| compound | system | method | remark | result |
|---|---|---|---|---|
| bare Co(0001) | Mo atom (bonded to 2 O and 2 Cl, and to Co of the surface) of intact adsorbed MoO2Cl2, coverage 1.19 per nm² | r²SCAN+rVV10 | partly dissociated, with a bond stretched by over 18%; at best metastable, as a reacted form is lower | shortest Mo-O bond distance 1.75 angstrom; distance from Mo to its farthest bonded O neighbor 1.91 angstrom; shortest Mo-Cl bond distance 2.30 angstrom; distance from Mo to its farthest bonded Cl neighbor 2.66 angstrom; adsorbate–surface Mo–Co bond length 2.36 angstrom; height relative to the topmost heavy atom of the surface before adsorption 2.0 angstrom |
| (110) surface of molybdenum with a 2×1 superstructure of oxygen in threefold hollows at half-monolayer coverage | surface Mo atom (bonded to 2 O and 10 Mo, and to S of the adsorbate; 1.0 Å below the adsorbate-free surface's top heavy atom) beside intact adsorbed EtSH, surface coverage 0.89 nm⁻² | r²SCAN+rVV10 | at best metastable, as a reacted form is lower | shortest Mo-O bond distance 2.05 angstrom; distance from Mo to its farthest bonded O neighbor 2.11 angstrom; minimum bond distance r_min(Mo–Mo) 2.64 angstrom; length of the longest molybdenum–molybdenum bond 3.21 angstrom; r(Mo_surf–S_ads) 2.47 angstrom |